LaRhZn (Pnma), neutral vacant lanthanum site; DFT (r2SCAN); vacancy-induced change in total magnetic moment: 0.00 Bohr magnetons